According to vdW-DF3-opt2, Zr₄NO (space group I4₁md) has a theoretical Eg of 0.00 eV.
According to HSE06, a (100) slab of LaRhPdP₂ (~8 Å thick, indexed on the ordered crystal's axes, outermost La replaced by Y) has a theoretical Eg of 0.00 eV.